First-principles data

- Y3LuO8 in Cm: HSE06 hybrid DFT (remark: doubtful: it includes the strain energy of another functional's geometry) ΔH_mix relative to YO2 (C2/m) and LuO2 (C2/m) 0.558 meV per atom